First-principles data

r²SCAN+rVV10 predicts that Sb5Se8 (F-43m) has a formation energy per atom of -0.18 eV per atom.
r²SCAN gives Ba1 O8 V2 Zr1 (#164) a formation energy per atom of -3.08 eV per atom.
r²SCAN predicts that Fe1 S4 V2 (#12) has a formation energy per atom of -1.03 eV per atom.
r²SCAN+rVV10 predicts that Rb2 S3 Si1 (#12) has a formation energy per atom of -1.32 eV per atom.
r²SCAN+rVV10 gives K1 Pr1 Te4 (#125) a formation energy per atom of -1.14 eV per atom.
r²SCAN gives Ca1 Cu1 F4 (#140) a formation energy per atom of -3.06 eV per atom.
r²SCAN+U+rVV10 predicts that Cl3 Co1 Rb1 (#194) has a formation energy per atom of -1.57 eV per atom.
r²SCAN predicts that F2 O3 Sr2 Ti1 (#129) has a formation energy per atom of -3.67 eV per atom.